With RPBE on rescaled PBEsol geometries, we obtain for a kink on the close-packed B-type step (triangular microfacet) on the (111) surface of Al in Fm-3m, No. 225 (using the kinked (9 11 5) surface without reconstruction, kink separation 7.1 Å, terraces of width 8.2 Å) (remark: the same calculation in r2SCAN+rVV10 missed its lab check; not converged with the slab's thickness or the k-mesh) an E_kink of 71 meV, an estimated mean separation of thermally excited kinks (25 °C, independent-kink approximation) of 2.5 nm, an estimated mean separation of thermally excited kinks (200 °C, independent-kink approximation) of 1.1 nm and an estimated mean separation of thermally excited kinks (400 °C, independent-kink approximation) of 0.76 nm. Calculations on a kink in the [1-11]-oriented step on the (110) surface of Ta in Im-3m, No. 229 (unreconstructed vicinal surfaces (13 11 -4) (kink separation 9.5 Å, terrace width 9.6 Å) and (11 7 -2) (kink separation 7.6 Å, terrace width 9.0 Å), mean of the step's two kinds of kink) with GGA-PBEsol (remark: the same calculation in r2SCAN+rVV10 missed its lab check; not converged with the slab's thickness or the k-mesh) yield an E_kink of 147 meV, an estimated mean separation of thermally excited kinks (25 °C, independent-kink approximation) of 43 nm, an estimated mean separation of thermally excited kinks (200 °C, independent-kink approximation) of 5.5 nm and an estimated mean separation of thermally excited kinks (400 °C, independent-kink approximation) of 2.1 nm.